Formula, Space group, Functional, Largest local moment [Bohr magnetons], Saturation magnetization [T], E(lowest non-FM order) − E(FM) [meV per magnetic atom]
NaMnF3, "I4/mcm, no. 140", r2SCAN+U, 4.20, 0.00, -30